r2SCAN predicts that Co3RuNi2Ga6 in I4mm (remark: doubtful: it includes the strain energy of another functional's geometry) has an energy of mixing from Co2NiGa3 and Ru2NiGa3 in the P4/mmm structure of -11.35 meV/atom.